rev-vdW-DF2 predicts that solid Mo(C4H7)(C5H5)(CO)2 (C4H7 has SMILES C=C([CH2-])C) (molecular solid, P21/c, 4 f.u. per primitive cell, assumed isostructural with the chromium analogue) (remark: this method missed its lab check on differences between like compounds; melting and decomposition are ignored; this method overstates metal-organics' vapor pressures, on average over tenfold; this functional's sublimation energies depend on the pseudopotentials) has a log₁₀(P_sat/Pa) at 25 °C of -0.9, a log₁₀(P_sat/Pa) at 50 °C of 0.4, a log₁₀(P_sat/Pa) at 100 °C of 2.5, a log₁₀(P_sat/Pa) at 150 °C of 4.0 and a T_sub(P_vap = 1 Torr) of 364 K.
HISS gives a complex of a C vacancy and O substituting for C in 4H-SiC (first defect on the hexagonal (h) and second on the cubic (k) C site, net magnetic moment 1 μB when the charge is +1 and 0 μB when it is 0) (remark: such values missed their lab check) a structural relaxation energy of the q = +1 state from the atomic positions of the q = 0 state of 0.55 eV, a Huang–Rhys factor in charge state +1, starting from the geometry of charge state 0 of 11, an energy of the effective phonon mode at charge +1, 1D configuration coordinate for the +1/0 transition of 44 meV, a structural relaxation energy of the q = 0 state from the atomic positions of the q = +1 state of 0.61 eV, a Huang–Rhys factor in charge state 0, starting from the geometry of charge state +1 of 11 and an energy of the effective phonon mode at charge 0, 1D configuration coordinate for the +1/0 transition of 51 meV.
r2SCAN predicts that Br bound to the Al vacancy in AuAl2 [Fm-3m] (Br coordinated by 4 Au and 6 Al) has a closest Br-Au contact of 2.78 Å, a closest Br-Al contact of 3.13 Å and an off-centre distance of bromine from the closest ideal aluminum site (vacated) of 0.00 Å.
ωB97M-V//ωB97X-D3(BJ) predicts that the gas-phase abstraction Cu(Me-amd) + H → Cu(CH3NC(CH3)NCH2) + H2 (Me-amd: N,N'-dimethylacetamidinate) (remark: this method missed its lab check on activation energies) has an activation enthalpy ΔH‡ at 298 K for the doublet pathway from isolated reactants of -69.5 kJ/mol.
r2SCAN+rVV10 gives a gain peak (mostly the C-H stretch of CH3 bonded to N; the higher in wavenumber of 2 such) in the infrared difference spectrum (after less before, reacting groups only, field normal to the surface, 20 cm-1 line width) of the step Hf(NMe2)4 → Hf(NMe2)3* + NMe2* on bare Ge(100), with buckled dimers (p(2×2)) (1.3 nm² cell) (remark: not checked against measurements; the product may have lower forms) an IR intensity gained per cell (single-line equivalent at equal height) of 4.5 km/mol.
ωB97X-D3(BJ) predicts that gaseous Rh(SiHCl2)(PF3)2 has a magnitude of the dipole moment of 1.03 D.
ωB97X-D3(BJ) predicts that gaseous Hf(NHtBu)(OMe)3 (name: (tert-butylamido)trimethoxohafnium) has an E_ZPE of 7.139 eV.
HSE06 gives a complex of the N self-interstitial and In substituting for Ga in GaN (net spin moment: 1 μB for charge +2, 2 μB for charge +1) (remark: the pair isn't bound at some charges) a charge-state transition level (2+/+) referenced to the VBM of 0.43 eV and a charge-state transition level (2+/+) under the CBM of 2.78 eV.
DD-PBE0 on HSE06 geometries predicts that Hg substituting for Sn in rutile SnO2 (charge 0, spin 1, about D2h symmetry, nucleus: Sn with 6 O at 2.06 to 2.07 Å, 5.73 Å from the atom with the most spin, mean of 8 alike) (remark: the isotropic part lacks core polarization) has an isotropic component of the tin-119 hyperfine tensor of 7.18 MHz and an anisotropic ¹¹⁹Sn hyperfine coupling constant b (A∥ = a + 2b) of -0.18 MHz.
r2SCAN on HSE06 geometries predicts that Fe substituting for Hf in ordered Hf0.5Zr0.5O2 [Pc] (polar orthorhombic phase, Hf and Zr in alternate (001) planes, charge +1, spin 5/2, about C1 symmetry, nucleus: Zr with 7 O at 2.03 to 2.25 Å, 3.31 Å from the atom with the most spin) (remark: hardly checked against measurements for such a metal; a lower, rearranged state exists; the isotropic part is numerically unsure by about 3 MHz; the isotropic part lacks core polarization; in a test radical the isotropic part was over 25% off the all-electron value) has a ⁹¹Zr isotropic hyperfine coupling constant of -2.10 MHz.
r2SCAN+rVV10 gives the band of the W-C stretch of CH bonded to two C and W (mixed with the skeletal bend at CH bonded to two C and three W; bend of CH bonded to two C and W; the higher in wavenumber of 2 such; one mode per cell) at the reacting site after the step RuCp2 → Ru(C5H5)* + C5H5* on W(110) with no preadsorbed species (cell area 1.1 nm²) (remark: such values missed their lab check in r2SCAN+rVV10; the product may have lower forms) a harmonic wavenumber of 637 cm^-1.
harmonic transition-state theory on RPBE//rev-vdW-DF2 gives HCHO* → CH2* + O* on Ru(0001) already carrying 5.9 × 10¹⁴ C2H5/cm² (surface cell area 1.02 nm²) (remark: the layer rearranges into a higher form than its reference, and a lower one may exist) a log10 of the reverse rate constant in s⁻¹ at 300 °C, per site at unit coverages of -4.1.
transition-state theory with Eckart tunneling on PW6B95-D3(BJ)//ωB97X-D3(BJ) predicts that the gas-phase oxidative addition Ir(hfac)(CO)2 + SiH2Cl2 → Ir(SiH2Cl)(hfac)Cl(CO)2 (hfac: hexafluoroacetylacetonate) (remark: the same calculation in ωB97M-V missed its lab check on rates; may be far slower at low pressure) has a log₁₀[k∞(100 °C)/(cm³ molec⁻¹ s⁻¹)] of -27.8, a log₁₀[k∞(200 °C)/(cm³ molec⁻¹ s⁻¹)] of -25.1, a log₁₀[k∞(300 °C)/(cm³ molec⁻¹ s⁻¹)] of -23.4 and a log₁₀[k∞(400 °C)/(cm³ molec⁻¹ s⁻¹)] of -22.2.
r2SCAN+rVV10 with HSE06 band edges + a hydrogenic model with r2SCAN's band mass gives Mg substituting for Sb in BiSbTe3 [P2/m] (ordered alloy, at the chemical-potential limit that minimizes the defect formation energy, μ_Mg = -1.96 eV and μ_Sb = -0.19 eV referenced to the elements) (remark: an unsure finite-size correction; not checked against measurements) an E_form at the VBM (q = 0) of 0.41 eV.
HSE06 ΔSCF on r2SCAN+rVV10 geometries gives a Cl atom (bonded to Hf; accepting an H bond from O; one of 2 alike) of intact adsorbed HfCl4 on hydroxylated (1-102)-oriented α-Al2O3 slab with 4.1 singly coordinated and 4.1 bridging OH groups per nm² (θ = 0.82 nm⁻²) (remark: its lab check passed, but had no case like this; a bond of the surface opens) a binding energy Eb of the chlorine 2p3/2 level with respect to the vacuum level of the surface without adsorbates (calibrated to one measured line) of 202.84 eV.
r2SCAN gives a Ge dangling bond (backed by three Ge) near the interface of Al2O3 on Ge(001) (0.7 Å into the Ge from interface 1, the upper (001) face of Ge against Al2O3, total charge 0, reaction: Ge-H + H2O → Ge-OH + H2) (remark: one path at one site in one model; an end point may not be fully relaxed; more than one step, with one saddle converged; not checked against measurements) an ETS − [E(neutral passivated site) + E(H2O, gas)] of 1.37 eV.
LAK on r2SCAN geometries gives an O atom (neighbours In at 2.14 Å (which has 4 O), In at 2.21 Å (3 O), In at 2.23 Å (5 O), In at 2.28 Å (6 O); 3.11 Å from the defect) at an O vacancy with one H 2.2 Å away (charge 0; as H on metal; the missing O was bonded to 2 In and 1 Ga; the metals nearest to the vacant site are In at 1.7 Å, Ga at 1.9 Å, In at 2.9 Å, Zn at 3.2 Å and In at 3.4 Å) in non-crystalline In–Ga–Zn oxide with [In]:[Ga]:[Zn] = 3:1:1 (remark: not checked against measurements; a learned potential made the glass; it may ionize in a larger cell; this form is never the stable one in HSE06) a ¹⁷O isotropic hfcc of -41.5 MHz, a smallest-magnitude ¹⁷O A-tensor principal component of -36.9 MHz, a principal value of A(¹⁷O) with the second-largest magnitude of -37.3 MHz and a ¹⁷O HFC tensor principal value of greatest magnitude of -50.4 MHz.
PBEsol on HSE06 geometries predicts that Ga on Zr's site next to Nb on Zr's site in monoclinic ZrO2 [P21/c] (charge +1, spin 1/2, about C1 symmetry, nucleus: Zr with 7 O at 2.04 to 2.31 Å, 2.31 Å from the atom with the most spin) (remark: a lower, rearranged state exists; the isotropic part lacks core polarization) has an anisotropic component (A∥ − A_iso)/2 of the ⁹¹Zr hyperfine tensor of 0.38 MHz.
LAK on r2SCAN geometries predicts that a Ga atom (bonded to 5 O; to 4 O without the defect; 3.70 Å from the defect) at interstitial H (charge -1; as a hydroxyl; nearest metals Ga at 2.4 Å, Zn at 2.5 Å, Zn at 2.7 Å, Ga at 3.2 Å and Ga at 3.2 Å) in amorphous GaZnO_x (Ga/Zn = 2/1) (remark: such values missed their lab check; a learned potential made the glass; metals trap two of the electrons) has a ⁷¹Ga QCC (C_Q) of -19.9 MHz.
RPBE//r2SCAN+rVV10 gives the ligand transfer F* + Al(CH3)3 → CH3* + AlF(CH3)2, which hands CH3 to a top Hf atom (originally bonded to 5 F and 3 O; already with 1 CH3 in place of as many F) on fluorinated (-111)-oriented slab of monoclinic HfO2 with 18.3 × 10¹⁴ fluorine atoms per cm² (1.31 nm² surface cell) (remark: r2SCAN+rVV10 missed its lab check on barriers; a higher saddle may lie on the way; a surface atom is also pulled from its site; the starting surface has a lower form; the surface is metastable, as it has a lower form) an activation energy from the adsorbed state of 0.72 eV, a saddle-point energy relative to the separated reactants of 0.78 eV and a reverse activation barrier relative to the adsorbed products of 2.09 eV.
r2SCAN gives an O atom (bonded to 3 In and 1 Zn; 3.97 Å from the defect) at interstitial H (charge -1; as a hydroxyl; nearest metals In at 2.4 Å, In at 2.5 Å, Zn at 2.6 Å, In at 2.7 Å and In at 2.8 Å) in amorphous In-Zn oxide (In:Zn = 2:1) (remark: not checked against measurements; a learned potential made the glass; it may ionize in a larger cell; metals trap two of the electrons, and in HSE06 such forms are almost never as stable as charge +1; includes a lasting rearrangement of the glass; without the cell's charged background, about 0.2 eV higher per unit of positive charge; with the core hole its sign may differ) an initial-state O 1s core-level binding energy shift relative to the O average in the defect-free film of 0.08 eV and a change in the atom's initial-state O 1s binding energy on introducing the defect of -0.18 eV.
HSE06 on r2SCAN geometries predicts that a Ga atom (bonded to 4 O; 3.05 Å from the defect) at an O vacancy with one H 3.9 Å away (charge -1; as H on metal; the missing O was bonded to 1 Ga and 3 Zn; the metals nearest to the vacant site are Zn at 1.5 Å, Zn at 1.6 Å, Zn at 1.8 Å, Zn at 2.0 Å and Zn at 3.3 Å) in amorphous GaZnO_x (Ga/Zn = 1/2) (remark: such values missed their lab check; a learned potential made the glass; metals trap two of the electrons, and in HSE06 such forms are almost never as stable as charge +1) has a ⁷¹Ga QCC (C_Q) of 18.1 MHz.
r2SCAN gives non-polar orthorhombic (Pbcn) HfO2 with Mg on 3.12% of the cation sites and W on 3.12% of the cation sites (stress-free, one quasi-random Hf30MgWO64 cell) (remark: not checked against measurements) an energy relative to the polar orthorhombic Pca2_1 phase of 3.0 meV per formula unit.
HSE06 (relaxed in HSE06) gives interstitial oxygen in amorphous indium gallium oxide (In:Ga = 1:1) (remark: a learned potential made the glass; not checked against measurements; it may sooner change its charge at most sites; a lower hop is often missed) a standard deviation over sites of the lowest single-hop barrier (charge 0, the O-O bond passes to another pair of O) of 0.26 eV.